First-principles data

| formula | symmetry | system | theory | remark | highest zone-center phonon [cm⁻¹] | experimental value |
|---|---|---|---|---|---|---|
| Ge2S3 | R-3 | +2% uniaxial strain along [0001], other dimensions held | rVV10 | without LO-TO splitting | 273 | - |
| ScGaAu2O6 | P2/m, No. 10 | - | r²SCAN | without LO-TO splitting | 795 | - |
| CsRb2TlCl6 | R3, No. 146 | - | SG4 | without LO-TO splitting | 239 | - |
| CaRhCu4 | F-43m, No. 216 | - | PET-MAD-S 1.6 (machine-learned potential) | without LO-TO splitting | 316 | - |
| Ag2CdSiSe3Te | Cm, No. 8 | (100) biaxial strain, ε = +3% | r²SCAN | without LO-TO splitting | 381 | - |
| Ga2InNSb2 | Imm2, No. 44 | - | PBEsol | without LO-TO splitting | 578 | - |
| HfZrTi2As2 | I4mm | at 10 GPa | r²SCAN | without LO-TO splitting | 388 | - |
| Cs2Ta2TeSSe4 | P1 | on the lattice of Cs2V2TeSSe4 | r²SCAN | without LO-TO splitting | 401 | - |
| Pb3SnSe3Te | R3m, No. 160 | (0001) biaxial strain, ε = -1% | PET-OMat-S (machine-learned potential) | without LO-TO splitting | 152 | - |
| CoPt3 | C2/m, No. 12 | (001) biaxial strain, ε = +1.2% | PBEsol | without LO-TO splitting | 210 | - |
| Ca2BiBr | R-3m, No. 166 | +2% axial strain in the [0001] direction | HSE06 | without LO-TO splitting | 200 | - |
| hexagonal LiIO3 | - | (0001) biaxial strain, ε = +0.8% | r²SCAN | without LO-TO splitting | 814 | unstrained LiIO3 (P63): highest zone-centre phonon 848 cm⁻¹ (single crystal, E1 polar mode, Raman) |